{"compound": "HgCd3Se4", "space_group": "P-43m", "method": "a fit to the RPA's screening (on r2SCAN's bands)", "range-separation parameter of the model dielectric function [Å⁻¹]": 1.15}
{"compound": "BeCN₂", "space_group": "I4̄m2", "method": "a fit to the RPA's screening (on r2SCAN's bands)", "range-separation parameter of the model dielectric function [Å⁻¹]": 1.41}